First-principles data

According to RPBE, a threefold-coordinated In atom (two P neighbors, one O neighbor, one dangling bond) near the Al2O3/In-terminated InP(001) interface (0.4 Å into the InP from interface 2, the lower cation-terminated (001) face of InP against Al2O3, total charge 0, reaction: In-H + H2O → In-OH + H2) (remark: one path at one site in one model; an end point may not be fully relaxed; not checked against measurements) has an energy of the transition state relative to the neutral passivated site alone and H2O in the gas of 0.93 eV and an energy of the final state relative to the neutral passivated site alone and H2O in the gas of -0.37 eV.